Simulation summary

[DFT-PBE] Pb8S6SeTe [R-3m]: ΔHf = -0.52 eV/atom
[DFT-PBE] Mn2SSe [P21/m] (remark: doubtful): ΔHf = -0.48 eV/atom